DFT results

| formula | symmetry | theory | computed absorption onset relative to the band gap [eV] | energy at which direct absorption first reaches 10 per micrometre [eV] | 589 nm absorption coefficient due to k-conserving transitions [per μm] | ideal PCE at 0.5 μm absorber thickness (direct transitions only) [%] |
|---|---|---|---|---|---|---|
| tetragonal BaCa2SbP | P4mm | r2SCAN+rVV10 shifted to the HSE06 gap | 0.13 | 2.57 | 0.00 | 15.0 |
| KPuSnS3 | P21/m | r2SCAN+rVV10 shifted to the HSE06 gap | 0.16 | 2.89 | 3.5 | 22.7 |
| triclinic Hg2CdF8 | P-1 | r2SCAN+rVV10 shifted to the HSE06 gap | 0.19 | 2.10 | 11 | 16.9 |
| tetragonal AlPTe4 | P-42c | r2SCAN+rVV10 shifted to the HSE06 gap | 0.80 | 2.01 | 11 | 14.8 |
| monoclinic PdP3O9 | Cc | r2SCAN shifted to the HSE06 gap | 0.04 | 3.69 | 0.00 | 9.0 |
| CsK2Sn2Br7 | Imm2 | r2SCAN+rVV10 shifted to the HSE06 gap | 0.00 | 2.70 | 0.00 | 16.7 |
| LiAg2PdCl6 | P1 | r2SCAN shifted to the HSE06 gap | 0.13 | 1.88 | 12 | 25.5 |
| tetragonal K3IrO4 | I4/mmm | r2SCAN shifted to the HSE06 gap | 0.51 | 3.65 | 1.1 | 8.9 |
| CsKPbBr4 | I4mm | r2SCAN shifted to the HSE06 gap+SOC | 0.00 | 3.26 | 4.7 | 22.8 |
| trigonal Cs3Mg2PuCl9 | P-3m1 | r2SCAN+rVV10 shifted to the HSE06 gap | 0.20 | 7.45 | 2.8 | 23.8 |
| Cs3CeSc2Te6 | C2/m | r2SCAN+rVV10 shifted to the HSE06 gap | 1.20 | 3.21 | 0.30 | 6.1 |
| monoclinic Co3Mn2Cr3O16 | Cm | r2SCAN+U shifted to the HSE06 gap | 0.07 | 2.45 | 1.0 | 18.5 |